## ZrCoSi (space group Pnma), -3% biaxial strain in the (100) plane
DFT (PBEsol) results
density of states within about 0.4 eV of the Fermi level: 0.677 states/eV per atom
energy relative to the unstrained cell: 29.55 meV/atom
mean in-plane stress, positive in tension: -10.98 GPa

## intermetallic PtCd15 (space group P-6m2)
r²SCAN+SOC results
density of states within about 0.4 eV of the Fermi level: 0.240 states/eV per atom